DFT results

According to GGA-PBEsol, a rutile TiO2 supercell (16 formula units) with 1 Sc and 1 P substituting for Ti atoms (most stable of the configurations tested, unstressed, monoclinic Cm) (remark: not checked against measurements) has a calculated Eg of 1.78 eV.

According to r2SCAN+rVV10 on rev-vdW-DF2 geometries, an ordered monolayer of the aminosilane C14H16F17NSi (O-H* + R-SiMe2(NMe2) → O-SiMe2R* + HNMe2, R = 1H,1H,2H,2H-perfluorodecyl) on hydroxylated wurtzite ZnO(0001), with 5.6 bridging OH per nm² (surface density 2.77 molecules per nm², 1 in each cell) (remark: this kind of calculation missed its lab check; the polar slab has an unscreened field; such changes were mostly too negative) has a WF shift vs. uncoated substrate (flat-band vacuum-level step) of 1.91 eV.

According to r2SCAN on HSE06 geometries, a Ta-for-Al substitution (Ta_Al) in α-Al2O3 (charge 0, spin 1, about C3 symmetry, nucleus: Ta with 6 O at 2.04 to 2.12 Å, part of the defect and with the most spin) has a spin-up minus spin-down electron count in the atom's Voronoi cell of 1.401 electrons.

At the r²SCAN level, an In atom (bonded to 5 O; 2.45 Å from the defect) at an O vacancy (charge +2; the missing O was bonded to 3 In and 1 Zn; nearest metals In at 2.2 Å, Zn at 2.2 Å, In at 2.5 Å, In at 2.5 Å and Zn at 3.2 Å) in amorphous In-Zn-O with In:Zn = 1:2 (remark: not checked against measurements; a learned potential made the glass; includes a lasting rearrangement of the glass; without the cell's charged background, about 0.2 eV higher per unit of positive charge; with the core hole its sign may differ) shows an initial-state chemical shift of the In 1s binding energy from its mean in the defect-free film of 0.40 eV and an initial-state chemical shift of the In 1s XPS binding energy from the same atom's defect-free value of 0.34 eV.